Simulation summary

Q: What does r²SCAN give for gray Se (remark: doubtful: it includes the strain energy of another functional's geometry)?
A: The energy relative to the C2/m structure is -222.2 meV/atom.